{"compound": "L12 YIn3", "system": "(001) biaxial strain, ε = -1.5%", "method": "r2SCAN", "remark": "doubtful", "Fermi velocity averaged over the Fermi surface [10⁵ m/s]": 7.302}